Crystal	Space group	Functional	Result
Ag2CuPuCl8	P-1	r2SCAN+U+rVV10	Cu spin moment magnitude (with SOC) 0.50 μB; Pu spin moment magnitude (with SOC) 3.75 μB
Sc₆Mg₅Bi	Cmmm, #65	r2SCAN meta-GGA	Sc spin moment magnitude (with SOC) 0.24 μB
TlNpO(PO₄)	C2/c, #15	r2SCAN+U	Np spin moment magnitude (with SOC) 2.40 μB; total spin magnetization with SOC 2.88 μB per formula unit
Sr₂MgNpO₆	P2₁/c, #14	r2SCAN+U	Np spin moment magnitude (with SOC) 0.96 μB
BiMg₃₀FeO₃₂	P4/mmm, #123	r2SCAN+U	Fe spin moment magnitude (with SOC) 2.69 μB; total spin magnetization with SOC 3.00 μB per formula unit
Ni₂Pd₅Au₅	C2/m, #12	r2SCAN meta-GGA	Ni spin moment magnitude (with SOC) 1.09 μB; total spin magnetization with SOC 2.53 μB per formula unit
Ti₄CoSb₂	I4/mcm, #140	r2SCAN meta-GGA	Ti spin moment magnitude (with SOC) 0.36 μB
Na₄Sc₃US₈	R3̄m, #166	r2SCAN meta-GGA	U spin moment magnitude (with SOC) 2.15 μB; total spin magnetization with SOC 2.87 μB per formula unit
MnCoIrAl	F4̄3m, #216	r2SCAN meta-GGA	Mn spin moment magnitude (with SOC) 3.54 μB; Co spin moment magnitude (with SOC) 1.45 μB
Eu₂Ir₂O₇	Fd3̄m, #227	r2SCAN meta-GGA	Eu spin moment magnitude (with SOC) 6.04 μB; total spin magnetization with SOC 12.92 μB per formula unit
LaCo₂PaO₆	R3̄, #148	r2SCAN+U	Co spin moment magnitude (with SOC) 2.56 μB
CoPtF₆	P3̄1c, #163	r2SCAN+U	Co spin moment magnitude (with SOC) 2.64 μB; total spin magnetization with SOC 2.99 μB per formula unit